DFT-PBE gives molybdenum zirconium chromium nitride (MoZrCrN3) in P3m1 (on the lattice of HfZrCrN3) a magnetic moment of 0.00 μB per atom. PBE+U predicts that cobalt chromium oxide (Co2Cr3O8) in P63mc has a magnetic moment of 0.31 μB per atom. DFT-r2SCAN gives Y2Mn2S7 in Fd-3m a magnetic moment of 0.55 μB per atom. DFT-r2SCAN predicts that lithium iron palladium oxide (Li3Fe3PdO8) in R-3m (+1.6% biaxial strain in the (0001) plane, other dimensions held) has a magnetic moment of 1.00 μB per atom. DFT-PBEsol predicts that cobalt zinc oxide (CoZnO2) in P3m1 (P3m1 order with 33% unlike pairs) (remark: doubtful) has a magnetic moment of 0.74 μB per atom. DFT-PBE gives bismuth samarium copper oxide (BiSmCuO4) in I4mm a magnetic moment of 0.69 μB per atom. DFT-PBEsol gives the Mn-Pt-Zn compound Mn3PtZn4 in Cmmm (spins ferromagnetic) a magnetic moment of 1.13 μB per atom. DFT-PBE gives vanadium manganese boride (VMnB4) in Pmmm a magnetic moment of 0.00 μB per atom.